Computed values

Compound & Case & Method & Remark & Magnesium-25 quadrupole coupling constant eQV_zz/h [MHz] & η$_{EFG}$ & Voronoi spin population of the atom [electrons] \\
\hline
periclase (magnesium oxide) & hydrogen interstitial defect complexed with a hydrogen interstitial defect, charge +1, spin 1/2, about D2h symmetry, nucleus: Mg with 6 O at 2.06 to 2.14 Å and 1 H at 2.31 Å, 2.14 Å from the atom with the most spin, mean of 4 alike & DFT-HSE06 & this charge is never the stable one & 1.63 & 0.17 & -0.002 \\